Computed values

TiTaSb in I4/mmm (shear strain of +5.4% between the [001] and [110] directions) was studied in vdW-DF3-opt1, where its calculated band gap equals 0.0 eV.